First-principles data

r²SCAN molecular dynamics run on monoclinic-phase HfO2(-111) without adsorbates, one impact of a neutral 50 eV Ar atom, θ = 30°, impact parameters 0.55 Å to Hf at 1.2 Å below the top and 1.68 Å to O at 0.6 Å below the top, T = 0 K, depth z positive into the slab from the highest host atom, z < 0 above it (remark: one trajectory, not a mean) finished: projectile dNN (t = 0.8 fs) = 3.42 Å, projectile dNN (t = 5 fs) = 3.12 Å, projectile dNN (t = 9.2 fs) = 2.93 Å, projectile dNN (t = 13.4 fs) = 2.46 Å, projectile dNN (t = 17.7 fs) = 1.84 Å, projectile dNN (t = 22.9 fs) = 1.41 Å
r²SCAN molecular dynamics run on TiN(111), with a full layer of O in the places of the next N, one impact of a neutral 25 eV Ar atom, incident along the normal, on a line that passes 0.46 Å from O 0.9 Å above the top and 1.34 Å from Ti at the top, slab at 0 K, depths below the host's highest atom, negative above it (remark: one trajectory, not a mean) finished: projectile dNN (t = 68.5 fs) = 2.35 Å, projectile dNN (t = 93.5 fs) = 2.77 Å, projectile dNN (t = 113.1 fs) = 3.04 Å, projectile dNN (t = 132.7 fs) = 2.83 Å, projectile dNN (t = 151 fs) = 2.83 Å, projectile dNN (t = 169.3 fs) = 3.67 Å
r²SCAN molecular dynamics run on AlN(0001) with every top Al capped, three quarters by NH2 and one quarter by NH3, one impact of a neutral 50 eV Ar atom, normally incident, straight-line path 0.88 Å from one H at a height of 0.5 Å above the top and 0.77 Å from a second H at a height of 0.3 Å above the top, Ts = 0 K, depth positive into the host from its highest atom, negative above (remark: one trajectory, not a mean) finished: projectile dNN (t = 27.8 fs) = 1.56 Å, projectile dNN (t = 38 fs) = 2.22 Å, projectile dNN (t = 64.9 fs) = 2.07 Å, projectile dNN (t = 136.7 fs) = 2.06 Å, projectile dNN (t = 182.7 fs) = 2.56 Å, projectile dNN (t = 210.2 fs) = 3.26 Å
r²SCAN molecular dynamics run on Cl-modified Si(100) (10.2 Cl nm⁻² added to the bare p(2×2) buckled-dimer reconstruction), one impact of a neutral 35 eV Ar atom, impinging along the normal, aimed 0.1 Å from the highest Si, with the line 1.85 Å from an Cl atom 1.0 Å over the top and 0.10 Å from an Si atom in the top level, surface at 0 K, depths below the host's highest atom (above it negative) (remark: one trajectory, not a mean) finished: projectile dNN (t = 1 fs) = 3.67 Å, projectile dNN (t = 6 fs) = 3.12 Å, projectile dNN (t = 11 fs) = 2.63 Å, projectile dNN (t = 16.2 fs) = 2.25 Å, projectile dNN (t = 22 fs) = 1.67 Å, projectile dNN (t = 26.4 fs) = 1.49 Å
r²SCAN molecular dynamics run on (101) α-cristobalite SiO2 with an OCH3 density of 4.9 nm⁻², one impact of a neutral 50 eV Ar atom, normally incident, straight-line path 2.00 Å from one H at a height of 1.9 Å above the top and 1.51 Å from a second H at a height of 0.6 Å above the top, Ts = 0 K, depth positive into the host from its highest atom, negative above (remark: one trajectory, not a mean) finished: projectile dNN (t = 0.8 fs) = 2.99 Å, projectile dNN (t = 5 fs) = 2.54 Å, projectile dNN (t = 9.2 fs) = 2.22 Å, projectile dNN (t = 13.4 fs) = 2.10 Å, projectile dNN (t = 17.6 fs) = 1.83 Å, projectile dNN (t = 21.9 fs) = 1.72 Å
r²SCAN molecular dynamics run on a-Al2O3 with F (reconstructed), one impact of a neutral 15 eV Ar atom, impinging along the normal, aimed 0.1 Å from the highest Al, with the line 0.84 Å from an F atom 1.3 Å over the top and 0.10 Å from an Al atom in the top level, surface at 0 K, depths below the host's highest atom (above it negative) (remark: one trajectory, not a mean; a learned potential made the glass) finished: projectile dNN (t = 1.3 fs) = 3.25 Å, projectile dNN (t = 8.9 fs) = 2.63 Å, projectile dNN (t = 16.7 fs) = 2.06 Å, projectile dNN (t = 23.5 fs) = 1.78 Å, projectile dNN (t = 25.5 fs) = 1.79 Å, projectile dNN (t = 37.2 fs) = 2.14 Å
r²SCAN molecular dynamics run on Mo(110), with half a layer of O in threefold hollows (2×1), one impact of a neutral 15 eV Ar atom, incident along the normal, aimed at a point 0.1 Å from the highest Mo atom, on a line that passes 1.77 Å from O 1.1 Å above the top and 1.78 Å from O 1.1 Å above the top, slab at 0 K, depths below the host's highest atom, negative above it (remark: one trajectory, not a mean) finished: projectile dNN (t = 1.3 fs) = 3.56 Å, projectile dNN (t = 8.9 fs) = 3.02 Å, projectile dNN (t = 16.6 fs) = 2.53 Å, projectile dNN (t = 24.7 fs) = 2.19 Å, projectile dNN (t = 36.3 fs) = 1.74 Å, projectile dNN (t = 51.4 fs) = 2.58 Å
r²SCAN molecular dynamics run on 1L-MoS2, one impact of a neutral 25 eV F atom, θ = 0°, impact point 0.1 Å from the topmost Mo, trajectory 1.77 Å and 1.80 Å from two uppermost S atoms, T = 0 K, depth measured downward from the host's top atom, negative above it (remark: one trajectory, not a mean) finished: projectile dNN (t = 0.6 fs) = 3.28 Å, projectile dNN (t = 4.5 fs) = 2.77 Å, projectile dNN (t = 8.4 fs) = 2.32 Å, projectile dNN (t = 12.4 fs) = 1.96 Å, projectile dNN (t = 16.6 fs) = 1.78 Å, projectile dNN (t = 22.2 fs) = 1.29 Å
r²SCAN molecular dynamics run on rearranged form of bare β-Si3N4(0001), one impact of a neutral 25 eV Ne atom, incident along the normal, on a line that passes 1.78 Å from N 0.8 Å below the top and 0.46 Å from Si 1.9 Å below the top, slab at 0 K, depths below the host's highest atom, negative above it (remark: one trajectory, not a mean) finished: projectile dNN (t = 0.8 fs) = 2.90 Å, projectile dNN (t = 5 fs) = 2.43 Å, projectile dNN (t = 9.3 fs) = 2.06 Å, projectile dNN (t = 13.6 fs) = 1.56 Å, projectile dNN (t = 18.3 fs) = 1.23 Å, projectile dNN (t = 20.5 fs) = 1.31 Å
r²SCAN molecular dynamics run on unpassivated a-InGaZnO4, one impact of a neutral 25 eV H atom, incidence along the normal, b = 1.69 Å to O at the top and b = 0.10 Å to In at depth 1.2 Å below the top, aimed 0.1 Å from the highest In atom, slab at 0 K, depths referenced to the host's highest atom, positive below, negative above (remark: the pseudopotentials make the closest collision's repulsion too high; one trajectory, not a mean; a learned potential made the glass) finished: projectile dNN (t = 0.1 fs) = 2.86 Å, projectile dNN (t = 1 fs) = 2.39 Å, projectile dNN (t = 1.9 fs) = 1.99 Å, projectile dNN (t = 2.9 fs) = 1.60 Å, projectile dNN (t = 3.8 fs) = 0.98 Å, projectile dNN (t = 4.4 fs) = 0.82 Å